Computed values

A surface Hf atom (bonded to 6 O, and to Cl of the adsorbate; 1.4 Å below the adsorbate-free surface's top heavy atom) beside intact adsorbed NbCl5 on a-HfO2 with OH coverage of 6.7 nm⁻² (surface coverage 0.84 nm⁻²) was studied in r2SCAN ΔSCF on r2SCAN+rVV10 geometries (remark: its lab check passed, but had no case like this; one small patch, and a learned potential made the glass; a bond of the surface opens; less sure for a transition metal in a compound), where its Hf 4f7/2 binding energy shift relative to the substrate peak equals 0.76 eV, its initial-state term of ΔE_B(Hf 4f7/2) relative to the substrate line equals 0.64 eV and its ΔBE_final(Hf 4f7/2) vs. substrate peak equals 0.12 eV.